{"formula": "LaInS₂", "sg": "R3m", "xc": "r2SCAN+rVV10", "avg. Bader charge (La) [e]": 1.89, "avg. Bader charge (In) [e]": 0.65, "avg. Bader charge (S) [e]": -1.27}
{"formula": "La3YMg4", "sg": "P4/mmm", "xc": "r²SCAN", "avg. Bader charge (La) [e]": 0.62, "avg. Bader charge (Y) [e]": 0.94, "avg. Bader charge (Mg) [e]": -0.70}
{"formula": "Sc₆GeTe₃S₂", "sg": "C2/m", "xc": "r²SCAN", "avg. Bader charge (Sc) [e]": 1.58, "avg. Bader charge (Ge) [e]": -2.10, "avg. Bader charge (Te) [e]": -1.33, "avg. Bader charge (S) [e]": -1.69}
{"formula": "LuOs₃B₂", "sg": "P6/mmm", "xc": "r²SCAN", "avg. Bader charge (Lu) [e]": 1.69, "avg. Bader charge (Os) [e]": -0.41, "avg. Bader charge (B) [e]": -0.23}
{"formula": "Li₂C₅O₅·2H₂O", "sg": "C2/c", "xc": "r2SCAN+rVV10", "avg. Bader charge (Li) [e]": 0.91, "avg. Bader charge (H) [e]": 0.64, "avg. Bader charge (C) [e]": 0.89, "avg. Bader charge (O) [e]": -1.26}
{"formula": "V₆MoGe", "sg": "Cmmm", "xc": "r²SCAN", "avg. Bader charge (V) [e]": 0.37, "avg. Bader charge (Mo) [e]": -0.94, "avg. Bader charge (Ge) [e]": -1.25}
{"formula": "InPuSnCl₆", "sg": "P4₂nm", "xc": "r2SCAN+U", "avg. Bader charge (In) [e]": 0.83, "avg. Bader charge (Pu) [e]": 2.07, "avg. Bader charge (Sn) [e]": 1.39, "avg. Bader charge (Cl) [e]": -0.72}
{"formula": "Ru₅Ir₃", "sg": "Pmm2", "xc": "r²SCAN", "avg. Bader charge (Ru) [e]": 0.10, "avg. Bader charge (Ir) [e]": -0.17}